DFT results

1. the gas-phase ligand exchange SiH3Br + AlH3 → SiH4 + AlH2Br: ωB97X-D3(BJ) length of the newly formed Si–H bond in the first product 1.48 angstrom, Mayer's bond order for the new silicon-hydrogen bond in the first-listed product 0.96, net atomic charge of Si in the first product by Hirshfeld partitioning 0.29 e, Al–Br internuclear separation for the new bond in the second-listed product 2.25 angstrom, Mayer bond order (MBO) of the newly formed Al–Br bond in the second product 1.18, Hirshfeld partial charge q(Al) in the second product 0.49 e